{"formula": "Zn3CdSe4", "sg": "P-43m, #215", "xc": "DFT (PBEsol)", "transverse speed of sound in a polycrystal [km/s]": 2.102, "elastic Debye temperature [K]": 244.0}
{"formula": "Y3TlZn2", "sg": "P-3m1, #164", "xc": "PET-OMAD-S (machine-learned potential)", "transverse speed of sound in a polycrystal [km/s]": 1.988, "elastic Debye temperature [K]": 231.2}
{"formula": "CdHgTe2", "sg": "P-4m2, #115", "xc": "DFT (PBEsol)", "transverse speed of sound in a polycrystal [km/s]": 1.407, "elastic Debye temperature [K]": 144.8}
{"formula": "BeZnSeTe", "sg": "R3m, #160", "case": "ε_[0001] = +3%, uniaxial", "xc": "DFT (PBEsol)", "transverse speed of sound in a polycrystal [km/s]": 2.568, "elastic Debye temperature [K]": 300.7}
{"formula": "Be2TeS", "sg": "P-4m2, #115", "xc": "DFT (PBEsol)", "transverse speed of sound in a polycrystal [km/s]": 3.499, "elastic Debye temperature [K]": 440.6}
{"formula": "zinc blende ZnS", "case": "ε_[111] = -0.75%, uniaxial", "xc": "DFT (PBEsol)", "transverse speed of sound in a polycrystal [km/s]": 2.854, "elastic Debye temperature [K]": 355.7, "measured": "unstrained ZnS (cubic, F-43m): Debye temperature = 315 K (300 K); unstrained ZnS (sphalerite, F-43m): transverse speed of sound = 2.56 km/s"}
{"formula": "Mg4Se3S", "sg": "Pm-3m", "xc": "DFT (PBEsol)", "transverse speed of sound in a polycrystal [km/s]": 3.462, "elastic Debye temperature [K]": 423.6}
{"formula": "GaB2N2P", "sg": "P3m1", "xc": "DFT (PBEsol)", "transverse speed of sound in a polycrystal [km/s]": 5.000, "elastic Debye temperature [K]": 777.6}